{"compound": "amorphous InGaZnO4 of low density (5.24 g/cm³)", "system": "Zn atom (bonded to 4 O at 1.93 to 2.03 Å) (the lower in coupling of 2 such), defect-free, quenched sample 5", "method": "r²SCAN", "remark": "such values missed their lab check; a learned potential made the glass", "⁶⁷Zn quadrupolar coupling constant C_Q [MHz]": -19.7, "electric field gradient asymmetry parameter": 0.51}